compound & symmetry & method & density of states within about 0.4 eV of the Fermi level [states/eV per atom] \\
\hline
monoclinic V6C5 & C2/m & r²SCAN+SOC & 0.465 \\